We ran LAK on r2SCAN geometries on a Ga atom (bonded to 4 O; 3.02 Å from the defect) at an O vacancy holding one H (charge +1; as H on metal; the missing O was bonded to 2 In and 1 Ga; nearest metals Ga at 1.7 Å, In at 2.2 Å, In at 2.3 Å, Ga at 3.0 Å and Zn at 3.1 Å) in underdense amorphous InGaZnO4 of density 4.75 g/cm³ (remark: such values missed their lab check; a learned potential made the glass) and found that its gallium-71 quadrupolar coupling C_Q is 15.8 MHz. We ran r2SCAN ΔSCF on an O atom (neighbours In at 2.11 Å (which has 5 O), In at 2.12 Å (6 O), In at 2.13 Å (4 O); 2.41 Å from the defect) at an O vacancy (charge +2; the missing O was bonded to 4 In; nearest metals In at 2.4 Å, In at 2.4 Å, In at 2.6 Å, In at 2.7 Å and In at 3.6 Å) in amorphous In-Zn-O with In:Zn = 5:1 (remark: not checked against measurements; a learned potential made the glass; without the cell's charged background, about 0.2 eV higher per unit of positive charge) and found that its O 1s core-level binding energy shift relative to the O average in the defect-free film is 0.29 eV. We ran rev-vdW-DF2//r2SCAN+rVV10 on the reaction O-H* + In(acac)3 → O-In(acac)2* + Hacac (first ligand exchange) on hydroxylated α-Al2O3(0001), with 15.3 bridging OH per nm² (cell area 1.37 nm²) (remark: not checked against measurements) and found that its ΔE_ads of the pre-reaction complex (negative when bound) is -1.72 eV, its reaction energy from separated reactants to separated products is -0.41 eV, its reaction energy from separated reactants to separated products at the most favorable site found is -0.88 eV, its energy of the adsorbed products relative to the separated reactants, prior to desorption is -0.76 eV and its ΔE_des (gaseous product) is 0.35 eV. We ran rev-vdW-DF2 on CH2CH(ads) → C2H2(ads) + H(ads) on CoSi2(110) with mixed Co/Si termination (remark: not checked against measurements) and found that its reaction energy for separately adsorbed reactants and products is 0.11 eV. When As substituted for Si at the coincidence interface of tetragonal MoSi2(110) and the N-terminated wurtzite AlN(000-1) surface (interfacial solute density of one atom per 0.71 nm², 4:9 surface cells in coincidence at 0.1°, AlN side strained by -2.8% and -3.1%) is calculated with DFT-r2SCAN (remark: this method missed its lab check; an idealized interface, with no sites tried inside the AlN; the conductor would break within itself first; the fracture surfaces are metastable; includes a transfer of charge that parted faces wouldn't have), the ΔW_sep per solute atom (Rice-Wang), solute on the AlN fracture surface, negative for embrittlement is -2.85 eV and the change in Griffith work of interfacial separation due to the solute, per unit area, solute on the AlN free surface after cleavage is -0.64 J/m2. We ran TASK on r2SCAN geometries on GaAlAs2:Si (P-4m2, [Si] = 6.8×10²⁰ cm⁻³, 6.25% of Al sites) (atomically ordered alloy, neutral dopants on a regular lattice, r2SCAN cell of the dopant-free crystal, SOC off) (remark: not checked against measurements) and found that its electron Fermi energy (EF − Ec) from the unperturbed host band structure at the same carrier concentration is 0.464 eV and its DOS at the Fermi level in the rigid-band approximation (undoped host, same electron density) is 4.3e+21 per eV per cm³. When the reaction Ni(CH2CHCH2)(Cp)* → Ni(CH2CHCH)(Cp)* + H* on Ni-terminated δ-Ni2Si(100) (axes b < a < c) precovered with 3.8 Cl per nm² (supercell area of 1.05 nm²) is calculated with rev-vdW-DF2 (remark: the barrier may be too high, as the path starts above the reactants' lowest state; the layer rearranges into a higher form than its reference, and a lower one may exist), the transition-state C–H bond length for the bond being broken is 1.65 Å, the abs(ν_imag) at the TS, rigid slab is 361 cm^-1, the q_Bader(ads) at the TS is -0.35 e and the ZPE correction to the forward barrier is -0.16 eV. We ran DD-r2SCAN on the P-vacancy pair (PGe–VSi) in zinc-blende Si0.5Ge0.5 (ordered alloy, total magnetic moment 2 μB for q = -1 and 1 μB for q = -2) (remark: the spin is unsure; such barriers missed their lab check, and real ones can be far lower) and found that its Marcus barrier for electron capture in charge state -1 is 0.01 eV and its Marcus barrier for hole capture in charge state -2 is 0.83 eV. When an In atom (bonded to 6 O at 2.12 to 2.29 Å) in amorphous In-Ga-Zn-O (In:Ga:Zn = 4:1:1) (quenched structure 7, no defects) is calculated with DFT-r2SCAN (remark: such values missed their lab check, which had only other elements; a learned potential made the glass), the ¹¹⁵In C_Q is -183 MHz and the η (EFG) is 0.63. When a 6-atom In cluster on bare GaAs(110) (lowest form found, unreacted with the surface) is calculated with rev-vdW-DF2 (remark: the same calculation in r2SCAN+rVV10 missed its lab check; a cluster changed between flat and heaped in this method; the flat form isn't level), the binding energy per atom relative to isolated adatoms (positive = bound) is 0.34 eV, the per-atom atomisation energy of the adsorbed cluster into gas-phase atoms, leaving the clean slab is 2.25 eV, the energy cost of dividing into two surface-bound clusters with 4 and 2 atoms is 0.64 eV and the energy cost of dividing into two surface-bound clusters with 3 and 3 atoms is 0.85 eV. We ran LAK on r2SCAN geometries on an O atom (bonded to 1 In, 1 Ga and 1 Zn; 2.82 Å from the defect) at an O vacancy (charge 0; the missing O was bonded to 1 In, 1 Ga and 1 Zn; nearest metals In at 1.3 Å, Ga at 1.7 Å, Zn at 3.2 Å, In at 3.4 Å and Zn at 3.5 Å) in amorphous In-Ga-Zn-O (In:Ga:Zn = 1:2:1) (remark: such values missed their lab check; a learned potential made the glass; includes a lasting rearrangement of the glass) and found that its C_Q (e²qQ/h) of ¹⁷O is 5.38 MHz. We ran PBEsol on HSE06 geometries on the Y-vacancy pair (YZr–VO) in baddeleyite (zirconia) (charge 0, spin 1/2, on the O site with 3 Zr at a mean 2.09 Å, about C1 symmetry, nucleus: Zr with 6 O at 2.05 to 2.27 Å, 3.49 Å from the atom with the most spin) (remark: not checked against measurements) and found that its e²qQ/h (⁹¹Zr) is -44.4 MHz.